Simulation summary

aqueous Si(OH)F2-OSiH3 + H3PO4 + H3O⁺ reaction (Si–O cleavage, SiO2 cluster model), 3 further explicit waters, etchant at 1 mol/L, its parts already together, associative path; ωB97M-V/SMD//B3LYP-D4 (remark: this method missed its lab check); free energy of the pre-reaction complex with respect to the isolated reactants at 25 °C 20.6 kJ/mol; free energy of the Si–O bond-forming transition state TS1 relative to the isolated reactants at 25 °C 34.0 kJ/mol; relative Gibbs energy of intermediate 1 (adduct, 25 °C, separated reactants = 0) 26.3 kJ/mol; Gibbs free energy change from the isolated reactants to the second transition state (hydrogen transfer) at 25 °C 53.5 kJ/mol; G_rel of intermediate 2 (adduct, 25 °C, reference: reactants at infinite separation) 52.5 kJ/mol; Gibbs energy ΔG of the Si–O bond-breaking transition state TS3 at 25 °C referenced to infinitely separated reactants 55.9 kJ/mol
bare amorphous InGaZnO4 substrate, surface O atom (bonded to Ga and 3 In; 2.9 Å below the adsorbate-free surface's top heavy atom) beside reacted HF (split into F (on In and Zn) and H (on O)), coverage 0.86 per nm²; r2SCAN+rVV10 (remark: one small patch, and a learned potential made the glass; other products may be lower); interatomic distance between bonded O and Ga atoms 1.86 angstrom; shortest O-In bond distance 2.19 angstrom; longest O–In bond 2.37 angstrom
C (Fd-3m), Be substitutional; G0W0 from r2SCAN + r2SCAN relaxation energies (remark: the host's gap may be too narrow; not converged with the cell's size; not checked against measurements); transition level ε(-1/0) measured from the VBM 1.31 eV
dissociation step *COH → *OH + *C on the Si-terminated (111) facet of NiSi2; optB88-vdW//rev-vdW-DF2 (remark: not checked against measurements); energy of reaction with all species adsorbed separately -0.93 eV